crystal, symmetry, functional, remark, formation energy [eV/atom]
tantalum vanadium nitride Ta2VN3, No. 46, PET-OMat-S (machine-learned potential), -, -1.08
titanium molybdenum aluminum carbide TiMo5Al2C4, No. 156, mBEEF, doubtful: it includes the strain energy of another functional's geometry, -0.14